Calculated properties

At the rev-vdW-DF2 level, atomic H adsorbed on Si-terminated PtSi(011) (axes b < a < c) precovered with 5.1 CH3 per nm² (1.58 nm² cell) shows a d_min(H–Pt), adsorbate H to surface Pt of 1.63 angstrom.